Calculated properties

| formula | symmetry | system | functional | remark | result |
|---|---|---|---|---|---|
| hashemite (barium chromate) | - | p-type carriers | r2SCAN + SOC | The holes are so heavy that they may hop rather than move in bands, which the calculation assumes | Seebeck coefficient at 300 K (doping 1e+18 per cm³) 734 μV/K; Seebeck coefficient at 300 K (doping 1e+19 per cm³) 536 μV/K; Seebeck coefficient at 300 K (doping 1e+20 per cm³) 338 μV/K; Seebeck coefficient at 300 K (doping 1e+21 per cm³) 149 μV/K |
| Ag1 Se2 Tb1 | I41md, tetragonal | p-type carriers | r2SCAN + SOC | The undoped crystal's own electrons and holes change the coefficient by 10 μV/K or more up to 10¹⁸ per cm³ at 900 K, and the second set's often at heavier doping and lower temperature too. Those values hang on the gap, and on giving electrons and holes the same relaxation time. r2SCAN usually makes a gap too narrow. In the DFT code and without spin-orbit coupling, HSE06 gives these bands a gap of 1.43 eV | Seebeck coefficient at 300 K (doping 1e+18 per cm³) 561 μV/K; Seebeck coefficient at 300 K (doping 1e+19 per cm³) 364 μV/K; Seebeck coefficient at 300 K (doping 1e+20 per cm³) 176 μV/K; Seebeck coefficient at 300 K (doping 1e+21 per cm³) 34 μV/K |
| O4 Pd1 Zn2 | Imma, orthorhombic | p-type carriers | r2SCAN + SOC | The undoped crystal's own electrons and holes change the coefficient by 10 μV/K or more up to 10¹⁸ per cm³ at 300 K, up to 10²⁰ at 600 K and up to 10²⁰ at 900 K, and the second set's often at heavier doping and lower temperature too. Those values, of which some even have their sign reversed, hang on the gap, and on giving electrons and holes the same relaxation time. r2SCAN usually makes a gap too narrow. HSE06 gives these bands a gap of 1.53 eV | Seebeck coefficient at 300 K (doping 1e+18 per cm³) 438 μV/K; Seebeck coefficient at 300 K (doping 1e+19 per cm³) 374 μV/K; Seebeck coefficient at 300 K (doping 1e+20 per cm³) 189 μV/K; Seebeck coefficient at 300 K (doping 1e+21 per cm³) 61 μV/K |
| F6 Sn1 Sr1 | Fm-3m, cubic | conduction electrons | r2SCAN + SOC | - | Seebeck coefficient at 300 K (doping 1e+18 per cm³) -450 μV/K; Seebeck coefficient at 300 K (doping 1e+19 per cm³) -256 μV/K; Seebeck coefficient at 300 K (doping 1e+20 per cm³) -94 μV/K; Seebeck coefficient at 300 K (doping 1e+21 per cm³) -22 μV/K |
| Ba3 O5 Ti1 | I4/mcm, tetragonal | conduction electrons | r2SCAN + SOC | - | Seebeck coefficient at 300 K (doping 1e+18 per cm³) -623 μV/K; Seebeck coefficient at 300 K (doping 1e+19 per cm³) -426 μV/K; Seebeck coefficient at 300 K (doping 1e+20 per cm³) -241 μV/K; Seebeck coefficient at 300 K (doping 1e+21 per cm³) -84 μV/K |
| Bi2 Cl1 Lu1 O4 | P4/mmm, tetragonal | p-type carriers | HSE06 + SOC | - | Seebeck coefficient at 300 K (doping 1e+18 per cm³) 572 μV/K; Seebeck coefficient at 300 K (doping 1e+19 per cm³) 374 μV/K; Seebeck coefficient at 300 K (doping 1e+20 per cm³) 186 μV/K; Seebeck coefficient at 300 K (doping 1e+21 per cm³) 66 μV/K |
| Ba3 O9 Te2 | P63/mmc, hexagonal | conduction electrons | r2SCAN + SOC | - | Seebeck coefficient at 300 K (doping 1e+18 per cm³) -402 μV/K; Seebeck coefficient at 300 K (doping 1e+19 per cm³) -214 μV/K; Seebeck coefficient at 300 K (doping 1e+20 per cm³) -71 μV/K |
| AgBO2 (silver metaborate) | I-42d, tetragonal | p-type carriers | r2SCAN + SOC | - | Seebeck coefficient at 300 K (doping 1e+18 per cm³) 740 μV/K; Seebeck coefficient at 300 K (doping 1e+19 per cm³) 542 μV/K; Seebeck coefficient at 300 K (doping 1e+20 per cm³) 348 μV/K; Seebeck coefficient at 300 K (doping 1e+21 per cm³) 180 μV/K |
| SrHf(BO3)2 | R-3 | electrons | r2SCAN + SOC | - | Seebeck coefficient at 300 K (doping 1e+18 per cm³) -629 μV/K; Seebeck coefficient at 300 K (doping 1e+19 per cm³) -433 μV/K; Seebeck coefficient at 300 K (doping 1e+20 per cm³) -253 μV/K; Seebeck coefficient at 300 K (doping 1e+21 per cm³) -113 μV/K |
| beta-lead dioxide | - | conduction electrons | r2SCAN + SOC | The undoped crystal's own electrons and holes change the coefficient by 10 μV/K or more up to 10²⁰ per cm³ at 300 K, up to 10²⁰ at 600 K and up to 10²⁰ at 900 K, and the second set's often at heavier doping and lower temperature too. Those values hang on the overlap, and on giving electrons and holes the same relaxation time. r2SCAN can close a real gap. HSE06 gives these bands a gap of 0.07 eV | Seebeck coefficient at 300 K (doping 1e+18 per cm³) -26 μV/K; Seebeck coefficient at 300 K (doping 1e+19 per cm³) -30 μV/K; Seebeck coefficient at 300 K (doping 1e+20 per cm³) -48 μV/K |
| Cd1 S3 Zn2 | Cc, monoclinic | conduction electrons | HSE06 + SOC | - | Seebeck coefficient at 300 K (doping 1e+18 per cm³) -284 μV/K; Seebeck coefficient at 300 K (doping 1e+19 per cm³) -114 μV/K; Seebeck coefficient at 300 K (doping 1e+20 per cm³) -30 μV/K |
| As2 Be1 K4 | R-3m, rhombohedral | p-type carriers | r2SCAN + SOC | The undoped crystal's own electrons and holes change the coefficient by 10 μV/K or more up to 10¹⁸ per cm³ at 900 K, and the second set's often at heavier doping and lower temperature too. Those values hang on the gap, and on giving electrons and holes the same relaxation time. r2SCAN usually makes a gap too narrow. HSE06 gives these bands a gap of 1.55 eV; The holes are so heavy that they may hop rather than move in bands, which the calculation assumes | Seebeck coefficient at 300 K (doping 1e+18 per cm³) 780 μV/K; Seebeck coefficient at 300 K (doping 1e+19 per cm³) 581 μV/K; Seebeck coefficient at 300 K (doping 1e+20 per cm³) 383 μV/K; Seebeck coefficient at 300 K (doping 1e+21 per cm³) 185 μV/K |
| Cd1 Sb2 Yb2 | Cmc21, orthorhombic | conduction electrons | HSE06 + SOC | - | Seebeck coefficient at 300 K (doping 1e+18 per cm³) -15 μV/K; Seebeck coefficient at 300 K (doping 1e+19 per cm³) -18 μV/K; Seebeck coefficient at 300 K (doping 1e+20 per cm³) -30 μV/K |
| ThSe2 (thorium diselenide) | Pnma, orthorhombic | p-type carriers | HSE06 + SOC | - | Seebeck coefficient at 300 K (doping 1e+18 per cm³) 406 μV/K; Seebeck coefficient at 300 K (doping 1e+19 per cm³) 226 μV/K; Seebeck coefficient at 300 K (doping 1e+20 per cm³) 115 μV/K; Seebeck coefficient at 300 K (doping 1e+21 per cm³) 48 μV/K |
| Ag1 Cu1 O4 Sr2 | P4/mmm, tetragonal | conduction electrons | HSE06 + SOC | - | Seebeck coefficient at 300 K (doping 1e+18 per cm³) 16 μV/K; Seebeck coefficient at 300 K (doping 1e+19 per cm³) 16 μV/K; Seebeck coefficient at 300 K (doping 1e+20 per cm³) 16 μV/K; Seebeck coefficient at 300 K (doping 1e+21 per cm³) 14 μV/K |
| Ba3 Ir1 O6 Y1 | R-3c, rhombohedral | p-type carriers | HSE06 + SOC | The holes are so heavy that they may hop rather than move in bands, which the calculation assumes | Seebeck coefficient at 300 K (doping 1e+18 per cm³) 758 μV/K; Seebeck coefficient at 300 K (doping 1e+19 per cm³) 559 μV/K; Seebeck coefficient at 300 K (doping 1e+20 per cm³) 360 μV/K; Seebeck coefficient at 300 K (doping 1e+21 per cm³) 156 μV/K |
| Fe1 P3 | P-1, triclinic | p-type carriers | r2SCAN + SOC | The undoped crystal's own electrons and holes change the coefficient by 10 μV/K or more up to 10¹⁸ per cm³ at 600 K and up to 10¹⁹ at 900 K, and the second set's often at heavier doping and lower temperature too. Those values, of which some even have their sign reversed, hang on the gap, and on giving electrons and holes the same relaxation time. r2SCAN usually makes a gap too narrow | Seebeck coefficient at 300 K (doping 1e+18 per cm³) 642 μV/K; Seebeck coefficient at 300 K (doping 1e+19 per cm³) 445 μV/K; Seebeck coefficient at 300 K (doping 1e+20 per cm³) 252 μV/K; Seebeck coefficient at 300 K (doping 1e+21 per cm³) 88 μV/K |
| anti-Ruddlesden-Popper Sr4Sb2O | - | conduction electrons | HSE06 + SOC | - | Seebeck coefficient at 300 K (doping 1e+18 per cm³) -336 μV/K; Seebeck coefficient at 300 K (doping 1e+19 per cm³) -154 μV/K; Seebeck coefficient at 300 K (doping 1e+20 per cm³) -45 μV/K |
| Ba2 Ca1 O6 Te1 | Fm-3m, cubic | p-type carriers | r2SCAN + SOC | - | Seebeck coefficient at 300 K (doping 1e+18 per cm³) 758 μV/K; Seebeck coefficient at 300 K (doping 1e+19 per cm³) 560 μV/K; Seebeck coefficient at 300 K (doping 1e+20 per cm³) 363 μV/K; Seebeck coefficient at 300 K (doping 1e+21 per cm³) 174 μV/K |
| In2 Te6 Zn3 | R3, rhombohedral | conduction electrons | r2SCAN + SOC | - | Seebeck coefficient at 300 K (doping 1e+18 per cm³) -256 μV/K; Seebeck coefficient at 300 K (doping 1e+19 per cm³) -101 μV/K; Seebeck coefficient at 300 K (doping 1e+20 per cm³) -86 μV/K; Seebeck coefficient at 300 K (doping 1e+21 per cm³) -54 μV/K |
| As4 Ba1 Sr2 | Fdd2, orthorhombic | p-type carriers | r2SCAN + SOC | The undoped crystal's own electrons and holes change the coefficient by 10 μV/K or more up to 10¹⁸ per cm³ at 600 K and up to 10¹⁹ at 900 K, and the second set's often at heavier doping and lower temperature too. Those values, of which some even have their sign reversed, hang on the gap, and on giving electrons and holes the same relaxation time. r2SCAN usually makes a gap too narrow. HSE06 gives these bands a gap of 1.11 eV | Seebeck coefficient at 300 K (doping 1e+18 per cm³) 653 μV/K; Seebeck coefficient at 300 K (doping 1e+19 per cm³) 455 μV/K; Seebeck coefficient at 300 K (doping 1e+20 per cm³) 259 μV/K; Seebeck coefficient at 300 K (doping 1e+21 per cm³) 87 μV/K |
| Ag1 Br1 Hg1 S1 | Pmma, orthorhombic | conduction electrons | r2SCAN + SOC | - | Seebeck coefficient at 300 K (doping 1e+18 per cm³) -353 μV/K; Seebeck coefficient at 300 K (doping 1e+19 per cm³) -168 μV/K; Seebeck coefficient at 300 K (doping 1e+20 per cm³) -47 μV/K |
| K1 Li6 O6 Ta1 | R-3m, rhombohedral | p-type carriers | HSE06 + SOC | - | Seebeck coefficient at 300 K (doping 1e+18 per cm³) 584 μV/K; Seebeck coefficient at 300 K (doping 1e+19 per cm³) 386 μV/K; Seebeck coefficient at 300 K (doping 1e+20 per cm³) 197 μV/K; Seebeck coefficient at 300 K (doping 1e+21 per cm³) 82 μV/K |
| langasite-type Sr3Al3TaSi2O14 | - | p-type carriers | HSE06 + SOC | - | Seebeck coefficient at 300 K (doping 1e+18 per cm³) 743 μV/K; Seebeck coefficient at 300 K (doping 1e+19 per cm³) 545 μV/K; Seebeck coefficient at 300 K (doping 1e+20 per cm³) 346 μV/K; Seebeck coefficient at 300 K (doping 1e+21 per cm³) 144 μV/K |
| ordered Ge0.5Si0.5O2 | P3121, trigonal | p-type carriers | HSE06 + SOC | The holes are so heavy that they may hop rather than move in bands, which the calculation assumes | Seebeck coefficient at 300 K (doping 1e+18 per cm³) 784 μV/K; Seebeck coefficient at 300 K (doping 1e+19 per cm³) 586 μV/K; Seebeck coefficient at 300 K (doping 1e+20 per cm³) 388 μV/K; Seebeck coefficient at 300 K (doping 1e+21 per cm³) 192 μV/K |
| Ba3 O6 Sc2 | I4/mmm, tetragonal | conduction electrons | r2SCAN + SOC | - | Seebeck coefficient at 300 K (doping 1e+18 per cm³) -543 μV/K; Seebeck coefficient at 300 K (doping 1e+19 per cm³) -344 μV/K; Seebeck coefficient at 300 K (doping 1e+20 per cm³) -148 μV/K; Seebeck coefficient at 300 K (doping 1e+21 per cm³) -21 μV/K |
| Ir1 Si3 Sm1 | I4mm, tetragonal | conduction electrons | r2SCAN + SOC | The undoped crystal's own electrons and holes change the coefficient by 10 μV/K or more up to 10²¹ per cm³ at 300 K, up to 10²¹ at 600 K and up to 10²¹ at 900 K, and the second set's often at heavier doping and lower temperature too. Those values, of which some even have their sign reversed, hang on the overlap, and on giving electrons and holes the same relaxation time. In the DFT code and without spin-orbit coupling, HSE06 gives these bands no gap | Seebeck coefficient at 300 K (doping 1e+18 per cm³) 2 μV/K; Seebeck coefficient at 300 K (doping 1e+19 per cm³) 2 μV/K; Seebeck coefficient at 300 K (doping 1e+20 per cm³) 2 μV/K; Seebeck coefficient at 300 K (doping 1e+21 per cm³) 0 μV/K |
| delafossite CuAlO2 | R-3m | electrons | r2SCAN + SOC | - | Seebeck coefficient at 300 K (doping 1e+18 per cm³) -477 μV/K; Seebeck coefficient at 300 K (doping 1e+19 per cm³) -282 μV/K; Seebeck coefficient at 300 K (doping 1e+20 per cm³) -113 μV/K; Seebeck coefficient at 300 K (doping 1e+21 per cm³) -32 μV/K |
| O6 Pb1 Se2 | P21/c, monoclinic | p-type carriers | HSE06 + SOC | - | Seebeck coefficient at 300 K (doping 1e+18 per cm³) 610 μV/K; Seebeck coefficient at 300 K (doping 1e+19 per cm³) 413 μV/K; Seebeck coefficient at 300 K (doping 1e+20 per cm³) 220 μV/K; Seebeck coefficient at 300 K (doping 1e+21 per cm³) 65 μV/K |
| theta-TaN | P-6m2 | holes | r2SCAN + SOC | The undoped crystal's own electrons and holes change the coefficient by 10 μV/K or more up to 10¹⁹ per cm³ at 300 K, up to 10²⁰ at 600 K and up to 10²⁰ at 900 K, and the second set's often at heavier doping and lower temperature too. Those values hang on the overlap, and on giving electrons and holes the same relaxation time. r2SCAN can close a real gap. HSE06 gives these bands no gap | Seebeck coefficient at 300 K (doping 1e+18 per cm³) 17 μV/K; Seebeck coefficient at 300 K (doping 1e+19 per cm³) 25 μV/K; Seebeck coefficient at 300 K (doping 1e+20 per cm³) 40 μV/K |
| UO2(SeO3) (uranyl selenite) | P21/m, monoclinic | p-type carriers | HSE06 + SOC | - | Seebeck coefficient at 300 K (doping 1e+18 per cm³) 640 μV/K; Seebeck coefficient at 300 K (doping 1e+19 per cm³) 442 μV/K; Seebeck coefficient at 300 K (doping 1e+20 per cm³) 251 μV/K; Seebeck coefficient at 300 K (doping 1e+21 per cm³) 99 μV/K |
| CaGeO3 wollastonite | P-1 | electrons | r2SCAN + SOC | - | Seebeck coefficient at 300 K (doping 1e+18 per cm³) -394 μV/K; Seebeck coefficient at 300 K (doping 1e+19 per cm³) -204 μV/K; Seebeck coefficient at 300 K (doping 1e+20 per cm³) -64 μV/K |